Simulation summary

## Rb3Pm2SmS6 (space group C2/m)
r2SCAN+rVV10 shifted to the HSE06 gap results
remark: 4f levels left out
onset of direct absorption at 1 per μm: 3.63 eV
computed onset above band gap: 0.50 eV
onset of direct absorption at 10 per μm: 3.73 eV
direct absorption at 589 nm: 0.00 per μm
efficiency of an ideal solar cell 0.5 μm thick by direct absorption: 0.7 %

## C16H17NSi (space group #11)
r2SCAN+rVV10 shifted to the HSE06 gap results
onset of direct absorption at 1 per μm: 3.83 eV
computed onset above band gap: 0.13 eV
onset of direct absorption at 10 per μm: 3.91 eV
direct absorption at 589 nm: 0.00 per μm
efficiency of an ideal solar cell 0.5 μm thick by direct absorption: 0.2 %

## VOF3 (space group #1)
r2SCAN+rVV10 shifted to the HSE06 gap results
onset of direct absorption at 1 per μm: 5.00 eV
computed onset above band gap: 0.12 eV
onset of direct absorption at 10 per μm: 5.46 eV
direct absorption at 589 nm: 0.00 per μm
efficiency of an ideal solar cell 0.5 μm thick by direct absorption: 0.0 %

## BaYb2Si3O10 (space group #11)
r2SCAN shifted to the HSE06 gap results
onset of direct absorption at 1 per μm: 4.85 eV
computed onset above band gap: 0.02 eV
onset of direct absorption at 10 per μm: 10.56 eV
direct absorption at 589 nm: 0.00 per μm
efficiency of an ideal solar cell 0.5 μm thick by direct absorption: 0.0 %

## Sr10N5Br4Cl (space group #166)
r2SCAN shifted to the HSE06 gap results
onset of direct absorption at 1 per μm: 2.95 eV
computed onset above band gap: 0.04 eV
onset of direct absorption at 10 per μm: 3.65 eV
direct absorption at 589 nm: 0.00 per μm
efficiency of an ideal solar cell 0.5 μm thick by direct absorption: 5.0 %

## MgNi(OH)2Cl2 (space group #156)
r2SCAN+U+rVV10 shifted to the HSE06 gap results
onset of direct absorption at 1 per μm: 5.42 eV
computed onset above band gap: 0.92 eV
onset of direct absorption at 10 per μm: 5.48 eV
direct absorption at 589 nm: 0.00 per μm
efficiency of an ideal solar cell 0.5 μm thick by direct absorption: 0.0 %

## Rb3K3SrI8 (space group #166)
r2SCAN shifted to the HSE06 gap + spin-orbit coupling results
onset of direct absorption at 1 per μm: 4.77 eV
computed onset above band gap: 0.03 eV
onset of direct absorption at 10 per μm: 5.53 eV
direct absorption at 589 nm: 0.00 per μm
efficiency of an ideal solar cell 0.5 μm thick by direct absorption: 0.0 %

## C17H8Fe2O5 (space group #2)
r2SCAN+rVV10 shifted to the HSE06 gap results
onset of direct absorption at 1 per μm: 2.94 eV
computed onset above band gap: 0.00 eV
onset of direct absorption at 10 per μm: 2.98 eV
direct absorption at 589 nm: 0.00 per μm
efficiency of an ideal solar cell 0.5 μm thick by direct absorption: 5.1 %

## C7H9N3S (space group P21/c)
r2SCAN+rVV10 shifted to the HSE06 gap results
onset of direct absorption at 1 per μm: 4.41 eV
computed onset above band gap: 0.06 eV
onset of direct absorption at 10 per μm: 4.62 eV
direct absorption at 589 nm: 0.00 per μm
efficiency of an ideal solar cell 0.5 μm thick by direct absorption: 0.0 %

## KPb2F5 (space group Cmcm)
r2SCAN shifted to the HSE06 gap + spin-orbit coupling results
onset of direct absorption at 1 per μm: 4.66 eV
computed onset above band gap: 0.09 eV
onset of direct absorption at 10 per μm: 4.92 eV
direct absorption at 589 nm: 0.00 per μm
efficiency of an ideal solar cell 0.5 μm thick by direct absorption: 0.0 %

## La3PtGa5O14 (space group #150)
r2SCAN shifted to the HSE06 gap results
onset of direct absorption at 1 per μm: 4.40 eV
computed onset above band gap: 0.22 eV
onset of direct absorption at 10 per μm: 5.63 eV
direct absorption at 589 nm: 0.00 per μm
efficiency of an ideal solar cell 0.5 μm thick by direct absorption: 0.0 %

## BaGdCl5 (space group C2/c)
r2SCAN+rVV10 shifted to the HSE06 gap results
onset of direct absorption at 1 per μm: 5.40 eV
computed onset above band gap: 0.17 eV
onset of direct absorption at 10 per μm: 7.19 eV
direct absorption at 589 nm: 0.00 per μm
efficiency of an ideal solar cell 0.5 μm thick by direct absorption: 0.0 %

## CaCuO2 (space group C2/m)
r2SCAN shifted to the HSE06 gap results
onset of direct absorption at 1 per μm: 3.94 eV
computed onset above band gap: 0.37 eV
onset of direct absorption at 10 per μm: 3.94 eV
direct absorption at 589 nm: 0.00 per μm
efficiency of an ideal solar cell 0.5 μm thick by direct absorption: 0.0 %

## C28H26Mn2N4O10 (space group #2)
r2SCAN+rVV10 shifted to the HSE06 gap results
onset of direct absorption at 1 per μm: 3.58 eV
computed onset above band gap: 0.89 eV
onset of direct absorption at 10 per μm: 4.81 eV
direct absorption at 589 nm: 0.00 per μm
efficiency of an ideal solar cell 0.5 μm thick by direct absorption: 1.6 %

## CsSrIrH6 (space group #149)
r2SCAN shifted to the HSE06 gap results
onset of direct absorption at 1 per μm: 4.16 eV
computed onset above band gap: 0.42 eV
onset of direct absorption at 10 per μm: 4.98 eV
direct absorption at 589 nm: 0.00 per μm
efficiency of an ideal solar cell 0.5 μm thick by direct absorption: 0.1 %

## Rb2TlCo2F7 (space group #44)
r2SCAN+U shifted to the HSE06 gap results
onset of direct absorption at 1 per μm: 5.98 eV
computed onset above band gap: 0.88 eV
onset of direct absorption at 10 per μm: 6.33 eV
direct absorption at 589 nm: 0.00 per μm
efficiency of an ideal solar cell 0.5 μm thick by direct absorption: 0.0 %

## Na3AlSe3 (space group #14)
r2SCAN+rVV10 shifted to the HSE06 gap results
onset of direct absorption at 1 per μm: 3.78 eV
computed onset above band gap: 0.29 eV
onset of direct absorption at 10 per μm: 4.45 eV
direct absorption at 589 nm: 0.00 per μm
efficiency of an ideal solar cell 0.5 μm thick by direct absorption: 0.3 %

## YTa(PO4)2(SO4) (space group #9)
r2SCAN shifted to the HSE06 gap results
onset of direct absorption at 1 per μm: 5.12 eV
computed onset above band gap: 0.32 eV
onset of direct absorption at 10 per μm: 5.35 eV
direct absorption at 589 nm: 0.00 per μm
efficiency of an ideal solar cell 0.5 μm thick by direct absorption: 0.0 %

## CsRbIn2I8 (space group #148)
r2SCAN+rVV10 shifted to the HSE06 gap results
onset of direct absorption at 1 per μm: 3.48 eV
computed onset above band gap: 0.02 eV
onset of direct absorption at 10 per μm: 3.83 eV
direct absorption at 589 nm: 0.00 per μm
efficiency of an ideal solar cell 0.5 μm thick by direct absorption: 1.3 %

## C4H8F2O6Pb2S2 (space group #15)
r2SCAN shifted to the HSE06 gap + spin-orbit coupling results
onset of direct absorption at 1 per μm: 5.35 eV
computed onset above band gap: 0.04 eV
onset of direct absorption at 10 per μm: 5.40 eV
direct absorption at 589 nm: 0.00 per μm
efficiency of an ideal solar cell 0.5 μm thick by direct absorption: 0.0 %

## CrNb3(PO4)6 (space group R3)
r2SCAN+U shifted to the HSE06 gap results
onset of direct absorption at 1 per μm: 3.99 eV
computed onset above band gap: 0.04 eV
onset of direct absorption at 10 per μm: 4.91 eV
direct absorption at 589 nm: 0.00 per μm
efficiency of an ideal solar cell 0.5 μm thick by direct absorption: 0.0 %

## K2Pt(CN)4Br2 (space group #14)
r2SCAN shifted to the HSE06 gap results
onset of direct absorption at 1 per μm: 3.68 eV
computed onset above band gap: 0.48 eV
onset of direct absorption at 10 per μm: 4.44 eV
direct absorption at 589 nm: 0.00 per μm
efficiency of an ideal solar cell 0.5 μm thick by direct absorption: 0.7 %

## K2B10O14(OH)4·H2O (space group #2)
r2SCAN shifted to the HSE06 gap results
onset of direct absorption at 1 per μm: 8.27 eV
computed onset above band gap: 0.53 eV
onset of direct absorption at 10 per μm: 8.72 eV
direct absorption at 589 nm: 0.00 per μm
efficiency of an ideal solar cell 0.5 μm thick by direct absorption: 0.0 %

## C16H14Ag2CuN6 (space group #15)
r2SCAN+rVV10 shifted to the HSE06 gap results
onset of direct absorption at 1 per μm: 3.02 eV
computed onset above band gap: 0.04 eV
onset of direct absorption at 10 per μm: 4.66 eV
direct absorption at 589 nm: 0.00 per μm
efficiency of an ideal solar cell 0.5 μm thick by direct absorption: 2.3 %

## C16H13FO2S (space group #2)
r2SCAN+rVV10 shifted to the HSE06 gap results
onset of direct absorption at 1 per μm: 3.62 eV
computed onset above band gap: 0.11 eV
onset of direct absorption at 10 per μm: 3.75 eV
direct absorption at 589 nm: 0.00 per μm
efficiency of an ideal solar cell 0.5 μm thick by direct absorption: 0.9 %

## CsUH2Br8 (space group #2)
r2SCAN+rVV10 shifted to the HSE06 gap results
onset of direct absorption at 1 per μm: 3.40 eV
computed onset above band gap: 0.51 eV
onset of direct absorption at 10 per μm: 3.54 eV
direct absorption at 589 nm: 0.00 per μm
efficiency of an ideal solar cell 0.5 μm thick by direct absorption: 1.6 %

## Rb3MoO3F3 (space group #146)
r2SCAN shifted to the HSE06 gap results
onset of direct absorption at 1 per μm: 5.67 eV
computed onset above band gap: 0.10 eV
onset of direct absorption at 10 per μm: 5.74 eV
direct absorption at 589 nm: 0.00 per μm
efficiency of an ideal solar cell 0.5 μm thick by direct absorption: 0.0 %

## Rb3Ca2H7 (space group #139)
r2SCAN shifted to the HSE06 gap results
onset of direct absorption at 1 per μm: 4.37 eV
computed onset above band gap: 0.01 eV
onset of direct absorption at 10 per μm: 4.78 eV
direct absorption at 589 nm: 0.00 per μm
efficiency of an ideal solar cell 0.5 μm thick by direct absorption: 0.0 %

## double perovskite Ca2InTaO6
r2SCAN shifted to the HSE06 gap results
onset of direct absorption at 1 per μm: 5.96 eV
computed onset above band gap: 0.30 eV
onset of direct absorption at 10 per μm: 6.17 eV
direct absorption at 589 nm: 0.00 per μm
efficiency of an ideal solar cell 0.5 μm thick by direct absorption: 0.0 %

## C21H19P (space group P1)
r2SCAN+rVV10 shifted to the HSE06 gap results
onset of direct absorption at 1 per μm: 3.74 eV
computed onset above band gap: 0.14 eV
onset of direct absorption at 10 per μm: 3.79 eV
direct absorption at 589 nm: 0.00 per μm
efficiency of an ideal solar cell 0.5 μm thick by direct absorption: 0.4 %

## Sr4Nb2O9 (space group #2)
r2SCAN shifted to the HSE06 gap results
onset of direct absorption at 1 per μm: 4.06 eV
computed onset above band gap: 1.02 eV
onset of direct absorption at 10 per μm: 5.00 eV
direct absorption at 589 nm: 0.00 per μm
efficiency of an ideal solar cell 0.5 μm thick by direct absorption: 0.5 %

## C3H4CuN3S (space group #14)
r2SCAN+rVV10 shifted to the HSE06 gap results
onset of direct absorption at 1 per μm: 3.91 eV
computed onset above band gap: 0.15 eV
onset of direct absorption at 10 per μm: 4.06 eV
direct absorption at 589 nm: 0.00 per μm
efficiency of an ideal solar cell 0.5 μm thick by direct absorption: 0.1 %